According to harmonic transition-state theory on RPBE//rev-vdW-DF2, the reaction Ir(MeCp)(cod)* → Ir(cod)* + (MeCp)* on Ir(111) precovered with 0.6 (MeCp) per nm² (1.61 nm² cell, cod: 1,5-cyclooctadiene) (remark: the saddle is mainly another motion than the bond's breaking; may be too fast, as any rise to the separated fragments isn't counted; the reactant is unbound in this method, so this means little) has a log10 k$_{fwd}$ (s⁻¹) at 200 °C of -4.2, a log10 k$_{fwd}$ (s⁻¹) at 300 °C of -1.2 and a log10 k$_{fwd}$ (s⁻¹) at 400 °C of 1.0.
According to harmonic transition-state theory on rev-vdW-DF2, the reaction of surface-bound Mo(NH)Cl$_2$ with one hydrogen adatom that leaves Mo(NH)Cl and HCl adsorbed on the Mo/N-terminated (001) face of beta-phase Mo$_2$N (remark: this method missed its lab check on barriers; the saddle is only one stage's, and another may be higher; DFT didn't follow the whole path) has a 200 °C forward rate constant per site at unit coverages, log10(k/s⁻¹) of -13.5, a 300 °C forward rate constant per site at unit coverages, log10(k/s⁻¹) of -8.9, a 400 °C forward rate constant per site at unit coverages, log10(k/s⁻¹) of -5.6 and a log10 of the reverse rate constant in s⁻¹ at 300 °C, per site at unit coverages of 4.6.
At the harmonic transition-state theory on r2SCAN+rVV10//rev-vdW-DF2 level, the surface reaction BHOC(CH$_3$)(CHC(CH$_3$)(O))_ads → acac_ads + BH_ads on Ru(0001) (acac: acetylacetonate) (remark: the same calculation in rev-vdW-DF2 missed its lab check on barriers) shows a log10 k$_{fwd}$ (s⁻¹) at 200 °C of 0.4, a log10 k$_{fwd}$ (s⁻¹) at 300 °C of 2.6, a log10 k$_{fwd}$ (s⁻¹) at 400 °C of 4.2 and a log10 of the reverse rate constant in s⁻¹ at 300 °C, per site at unit coverages of 7.7.
At the harmonic transition-state theory on optB88-vdW//rev-vdW-DF2 level, MoOI$_3$(a) → MoOI$_2$(a) + I(a) on the Si-terminated (112) face of the tetragonal polymorph of MoSi$_2$ (remark: the same calculation in rev-vdW-DF2 missed its lab check on barriers; the saddle has no imaginary mode on a rigid slab; the barrier may be too low, as DFT didn't follow the whole path) shows a log10 k$_{fwd}$ (s⁻¹) at 200 °C of 8.8, a log10 k$_{fwd}$ (s⁻¹) at 300 °C of 9.4, a log10 k$_{fwd}$ (s⁻¹) at 400 °C of 9.8 and a log10 of the reverse rate constant in s⁻¹ at 300 °C, per site at unit coverages of 5.4.
According to harmonic transition-state theory on r2SCAN+rVV10//rev-vdW-DF2, the reaction TiCpCl2* + AlH(CH3)2Cl* → Ti(CH3)CpCl2* + AlH(CH3)Cl* on Al-terminated γ-TiAl(110) (remark: the same calculation in rev-vdW-DF2 missed its lab check on barriers; the energy of spin polarization is rev-vdW-DF2's; a bond is so stretched that an adsorbate may be little more than its pieces; the barrier may be far too high, as the path may not begin at the reactant's lowest pose; only an estimate, as no saddle converged; the slab's lower magnetic state isn't used; further bonds break past the saddle) has a 200 °C forward rate constant per site at unit coverages, log10(k/s⁻¹) of -3.0, a 300 °C forward rate constant per site at unit coverages, log10(k/s⁻¹) of -0.4 and a 400 °C forward rate constant per site at unit coverages, log10(k/s⁻¹) of 1.5.
At the harmonic transition-state theory on optB88-vdW//rev-vdW-DF2 level, the reaction CHCHO* → HCO* + CH* on Pt(111) (remark: the same calculation in rev-vdW-DF2 missed its lab check on barriers) shows a log10 k$_{fwd}$ (s⁻¹) at 200 °C of 3.8, a log10 k$_{fwd}$ (s⁻¹) at 300 °C of 5.4, a log10 k$_{fwd}$ (s⁻¹) at 400 °C of 6.5 and a log10 of the reverse rate constant in s⁻¹ at 300 °C, per site at unit coverages of -1.1.
At the harmonic transition-state theory on rev-vdW-DF2 level, cyclo[C(CHCH$_3$)CHCHCHCH](ads) → cyclo[C(CHCH$_2$)CHCHCHCH](ads) + H(ads) over Al-terminated RuAl (100) (remark: this method missed its lab check on barriers) shows a log10 k$_{fwd}$ (s⁻¹) at 200 °C of 0.6, a log10 k$_{fwd}$ (s⁻¹) at 300 °C of 2.8, a log10 k$_{fwd}$ (s⁻¹) at 400 °C of 4.4, a log10 of the reverse rate constant in s⁻¹ at 300 °C, per site at unit coverages of 6.4 and a log10 of the reactive sticking coefficient at 300 °C of 0.0.
According to harmonic transition-state theory on rev-vdW-DF2, the reaction SiClN(CH3)2* → N(CH3)2* + SiCl* on Si-terminated CoSi2(111) (remark: this method missed its lab check on barriers) has a log10 k$_{fwd}$ (s⁻¹) at 200 °C of 7.9, a log10 k$_{fwd}$ (s⁻¹) at 300 °C of 8.8, a log10 k$_{fwd}$ (s⁻¹) at 400 °C of 9.4 and a log10 of the reverse rate constant in s⁻¹ at 300 °C, per site at unit coverages of 9.8.
According to harmonic transition-state theory on RPBE//rev-vdW-DF2, the reaction WCp2* + O* → W(cyclo[CCHCHCHCH])(Cp)* + OH* on W(110) has a 200 °C forward rate constant per site at unit coverages, log10(k/s⁻¹) of -5.4, a 300 °C forward rate constant per site at unit coverages, log10(k/s⁻¹) of -2.3, a 400 °C forward rate constant per site at unit coverages, log10(k/s⁻¹) of -0.1 and a log10 of the reverse rate constant in s⁻¹ at 300 °C, per site at unit coverages of 1.6.
At the harmonic transition-state theory on optB88-vdW//rev-vdW-DF2 level, the reaction vtms* → Si(CH3)2(CHCH2)* + CH3* on Al-terminated θ-CuAl2(001) (vtms: vinyltrimethylsilane, SiC5H12) (remark: the same calculation in rev-vdW-DF2 missed its lab check on barriers) shows a log10 k$_{fwd}$ (s⁻¹) at 200 °C of -5.1, a log10 k$_{fwd}$ (s⁻¹) at 300 °C of -2.0, a log10 k$_{fwd}$ (s⁻¹) at 400 °C of 0.2, a log10 of the reverse rate constant in s⁻¹ at 300 °C, per site at unit coverages of -1.6 and a log10 of the reactive sticking coefficient at 300 °C of -6.6.
According to harmonic transition-state theory on RPBE//rev-vdW-DF2, the reaction SiCH3* → CH3* + Si* on Si-terminated C49-TiSi2(021) (axes a < c < b) has a log10 k$_{fwd}$ (s⁻¹) at 200 °C of -3.6, a log10 k$_{fwd}$ (s⁻¹) at 300 °C of -0.7, a log10 k$_{fwd}$ (s⁻¹) at 400 °C of 1.4 and a log10 of the reverse rate constant in s⁻¹ at 300 °C, per site at unit coverages of 1.5.
According to harmonic transition-state theory on r2SCAN+rVV10//rev-vdW-DF2, the reaction CH3CH(CH3)OH* → CH3CH(CH3)O* + H* on Rh(111) (remark: the same calculation in rev-vdW-DF2 missed its lab check on barriers; the slab's lower magnetic state isn't used) has a log10 k$_{fwd}$ (s⁻¹) at 200 °C of 6.2, a log10 k$_{fwd}$ (s⁻¹) at 300 °C of 7.4, a log10 k$_{fwd}$ (s⁻¹) at 400 °C of 8.2, a log10 of the reverse rate constant in s⁻¹ at 300 °C, per site at unit coverages of 3.3 and a log10 of the reactive sticking coefficient at 300 °C of -0.6.
At the harmonic transition-state theory on r2SCAN+rVV10//rev-vdW-DF2 level, the dissociation of cyclo[CCHCHCHCH]* into cyclo[CCCHCHCH]* and H* on the Si-terminated PtSi(011) surface (axes b < a < c) (remark: the same calculation in rev-vdW-DF2 missed its lab check on barriers) shows a log10 k$_{fwd}$ (s⁻¹) at 200 °C of -0.2, a log10 k$_{fwd}$ (s⁻¹) at 300 °C of 2.1, a log10 k$_{fwd}$ (s⁻¹) at 400 °C of 3.8 and a log10 of the reverse rate constant in s⁻¹ at 300 °C, per site at unit coverages of 0.7.
At the harmonic transition-state theory on rev-vdW-DF2 level, the reaction Mo((CH3)3CN)2(N(CH3)2)2* → Mo((CH3)3CN)(N(CH3)2)2* + (CH3)3CN* on Mo(321) (remark: this method missed its lab check on barriers; no saddle was found on the path) shows a log10 k$_{fwd}$ (s⁻¹) at 200 °C of 10.6, a log10 k$_{fwd}$ (s⁻¹) at 300 °C of 11.0, a log10 k$_{fwd}$ (s⁻¹) at 400 °C of 11.2, a log10 of the reverse rate constant in s⁻¹ at 300 °C, per site at unit coverages of -8.9 and a log10 of the reactive sticking coefficient at 300 °C of 0.0.
At the harmonic transition-state theory on r2SCAN+rVV10//rev-vdW-DF2 level, the reaction C2H5* → C2H4* + H* on Si-terminated IrSi(011) (axes b < a < c) (remark: the same calculation in rev-vdW-DF2 missed its lab check on barriers) shows a log10 k$_{fwd}$ (s⁻¹) at 200 °C of -0.5, a log10 k$_{fwd}$ (s⁻¹) at 300 °C of 1.9, a log10 k$_{fwd}$ (s⁻¹) at 400 °C of 3.5 and a log10 of the reverse rate constant in s⁻¹ at 300 °C, per site at unit coverages of 4.7.
At the harmonic transition-state theory on optB88-vdW//rev-vdW-DF2 level, the formation of NH$_2$* and HCl* from NH$_3$* and Cl* on the nitrogen-terminated (10-11) facet of ε-TaN (remark: the same calculation in rev-vdW-DF2 missed its lab check on barriers; freeing the products takes more than this barrier; only an estimate, as no saddle converged; a reactant or product has no intact minimum) shows a 200 °C forward rate constant per site at unit coverages, log10(k/s⁻¹) of -5.8, a 300 °C forward rate constant per site at unit coverages, log10(k/s⁻¹) of -2.4 and a 400 °C forward rate constant per site at unit coverages, log10(k/s⁻¹) of 0.1.
According to harmonic transition-state theory on RPBE//rev-vdW-DF2, the reaction tmeda* → CH3N(CH2)CH2CH2N(CH3)CH3* + H* on Co/Si-terminated CoSi(100) (tmeda: tetramethylethylenediamine) has a log10 k$_{fwd}$ (s⁻¹) at 200 °C of 4.9, a log10 k$_{fwd}$ (s⁻¹) at 300 °C of 6.3, a log10 k$_{fwd}$ (s⁻¹) at 400 °C of 7.3, a log10 of the reverse rate constant in s⁻¹ at 300 °C, per site at unit coverages of 8.2 and a log10 of the reactive sticking coefficient at 300 °C of -13.2.
At the harmonic transition-state theory on RPBE//rev-vdW-DF2 level, the reaction Ti(N(CH3)2)3(Cp)* → Ti(cyclo[CCHCHCHCH])(N(CH3)2)3* + H* on Al-terminated Al3Ti(110) (remark: the reactant is unbound in this method, so this means little) shows a log10 k$_{fwd}$ (s⁻¹) at 200 °C of -4.7, a log10 k$_{fwd}$ (s⁻¹) at 300 °C of -1.7 and a log10 k$_{fwd}$ (s⁻¹) at 400 °C of 0.4.
According to harmonic transition-state theory on optB88-vdW//rev-vdW-DF2, CH$_3$CH$_2$CH$_3$* → CH$_3$CH$_2$CH$_2$* + H* on the Si-terminated NbSi$_2$(10-12) surface (remark: the same calculation in rev-vdW-DF2 missed its lab check on barriers) has a log10 k$_{fwd}$ (s⁻¹) at 200 °C of -1.3, a log10 k$_{fwd}$ (s⁻¹) at 300 °C of 1.0, a log10 k$_{fwd}$ (s⁻¹) at 400 °C of 2.6, a log10 of the reverse rate constant in s⁻¹ at 300 °C, per site at unit coverages of -0.8 and a log10 of the reactive sticking coefficient at 300 °C of -10.9.
At the harmonic transition-state theory on rev-vdW-DF2 level, the reaction CNH2* → NH2* + C* on Ni-terminated δ-Ni2Si(100) (axes b < a < c) (remark: this method missed its lab check on barriers; the surface itself rearranges) shows a log10 k$_{fwd}$ (s⁻¹) at 200 °C of -0.5, a log10 k$_{fwd}$ (s⁻¹) at 300 °C of 1.8, a log10 k$_{fwd}$ (s⁻¹) at 400 °C of 3.5 and a log10 of the reverse rate constant in s⁻¹ at 300 °C, per site at unit coverages of 1.3.
At the harmonic transition-state theory on r2SCAN+rVV10//rev-vdW-DF2 level, the reaction cyclo[C(CH2CH3)(Si)CHCHCHCH]* → (EtCp)* + Si* on Si-terminated NiSi2(111) (remark: the same calculation in rev-vdW-DF2 missed its lab check on barriers) shows a log10 k$_{fwd}$ (s⁻¹) at 200 °C of 3.2, a log10 k$_{fwd}$ (s⁻¹) at 300 °C of 5.1, a log10 k$_{fwd}$ (s⁻¹) at 400 °C of 6.4 and a log10 of the reverse rate constant in s⁻¹ at 300 °C, per site at unit coverages of 2.0.
At the harmonic transition-state theory on optB88-vdW//rev-vdW-DF2 level, the reaction N(CH3)3* → CH3N(CH2)CH3* + H* on Co(0001) (remark: the same calculation in rev-vdW-DF2 missed its lab check on barriers) shows a log10 k$_{fwd}$ (s⁻¹) at 200 °C of 4.1, a log10 k$_{fwd}$ (s⁻¹) at 300 °C of 5.6, a log10 k$_{fwd}$ (s⁻¹) at 400 °C of 6.7, a log10 of the reverse rate constant in s⁻¹ at 300 °C, per site at unit coverages of 4.8 and a log10 of the reactive sticking coefficient at 300 °C of -2.2.
According to harmonic transition-state theory on optB88-vdW//rev-vdW-DF2, the reaction Rh(CH3CH(CH2)CH3)(PF3)2* → Rh(CH3C(CH2)CH3)(PF3)2* + H* on Al/Rh-terminated RhAl(110) (remark: the same calculation in rev-vdW-DF2 missed its lab check on barriers; further bonds break past the saddle) has a log10 k$_{fwd}$ (s⁻¹) at 200 °C of 9.2, a log10 k$_{fwd}$ (s⁻¹) at 300 °C of 10.0 and a log10 k$_{fwd}$ (s⁻¹) at 400 °C of 10.6.
At the harmonic transition-state theory on RPBE//rev-vdW-DF2 level, Al–amidinate bond cleavage in Al(N(CH$_3$)$_2$)(Me-amd)* yielding Al(N(CH$_3$)$_2$)* + Me-amd* on CoAl(110) with Al/Co termination (Me-amd: N,N'-dimethylacetamidinate) shows a log10 k$_{fwd}$ (s⁻¹) at 200 °C of 2.7, a log10 k$_{fwd}$ (s⁻¹) at 300 °C of 4.3, a log10 k$_{fwd}$ (s⁻¹) at 400 °C of 5.4 and a log10 of the reverse rate constant in s⁻¹ at 300 °C, per site at unit coverages of 6.8.
According to harmonic transition-state theory on rev-vdW-DF2, Ti(NH)Br$_4$(ads) → TiBr$_4$(ads) + NH(ads) on mixed-terminated (N/Ti) TiN(100) (remark: this method missed its lab check on barriers) has a log10 k$_{fwd}$ (s⁻¹) at 200 °C of -9.7, a log10 k$_{fwd}$ (s⁻¹) at 300 °C of -5.8, a log10 k$_{fwd}$ (s⁻¹) at 400 °C of -3.0 and a log10 of the reverse rate constant in s⁻¹ at 300 °C, per site at unit coverages of -2.9.
At the harmonic transition-state theory on r2SCAN+rVV10//rev-vdW-DF2 level, the reaction AlCpCl* → AlCl* + (Cp)* on Al/Ir-terminated IrAl(110) (remark: the same calculation in rev-vdW-DF2 missed its lab check on barriers) shows a log10 k$_{fwd}$ (s⁻¹) at 200 °C of 7.5, a log10 k$_{fwd}$ (s⁻¹) at 300 °C of 8.6, a log10 k$_{fwd}$ (s⁻¹) at 400 °C of 9.3 and a log10 of the reverse rate constant in s⁻¹ at 300 °C, per site at unit coverages of 10.7.
At the harmonic transition-state theory on RPBE//rev-vdW-DF2 level, the surface reaction AlH(CH$_3$)$_2$F_ads → AlH(CH$_3$)F_ads + CH$_3$_ads on Al$_3$Ta(110), Al termination shows a log10 k$_{fwd}$ (s⁻¹) at 200 °C of -1.1, a log10 k$_{fwd}$ (s⁻¹) at 300 °C of 1.1, a log10 k$_{fwd}$ (s⁻¹) at 400 °C of 2.6 and a log10 of the reverse rate constant in s⁻¹ at 300 °C, per site at unit coverages of 1.0.
At the harmonic transition-state theory on optB88-vdW//rev-vdW-DF2 level, the bond-breaking step that turns adsorbed AlH$_2$I into adsorbed AlHI plus hydrogen adatom on Al/Sc-terminated Al$_3$Sc(111) (remark: the same calculation in rev-vdW-DF2 missed its lab check on barriers) shows a log10 k$_{fwd}$ (s⁻¹) at 200 °C of 11.8, a log10 k$_{fwd}$ (s⁻¹) at 300 °C of 11.8, a log10 k$_{fwd}$ (s⁻¹) at 400 °C of 11.9, a log10 of the reverse rate constant in s⁻¹ at 300 °C, per site at unit coverages of 8.8 and a log10 of the reactive sticking coefficient at 300 °C of 0.0.
At the harmonic transition-state theory on RPBE//rev-vdW-DF2 level, the reaction TiI4* + SiH3* → TiI3* + SiH3I* on Si-terminated TiSi(210) (axes b < c < a) (remark: close to its periodic image, so may depend on the cell's size) shows a 200 °C forward rate constant per site at unit coverages, log10(k/s⁻¹) of 6.7, a 300 °C forward rate constant per site at unit coverages, log10(k/s⁻¹) of 7.8, a 400 °C forward rate constant per site at unit coverages, log10(k/s⁻¹) of 8.5 and a log10 of the reverse rate constant in s⁻¹ at 300 °C, per site at unit coverages of 5.1.
According to harmonic transition-state theory on RPBE//rev-vdW-DF2, the reaction CH$_3$C(O)CHC(CH$_2$)O* → CH$_3$C(CH)O* + CH$_2$CO* on Si-terminated MnP-type RhSi(011) (axes b < a < c) has a log10 k$_{fwd}$ (s⁻¹) at 200 °C of 0.1, a log10 k$_{fwd}$ (s⁻¹) at 300 °C of 2.3, a log10 k$_{fwd}$ (s⁻¹) at 400 °C of 3.8 and a log10 of the reverse rate constant in s⁻¹ at 300 °C, per site at unit coverages of 4.0.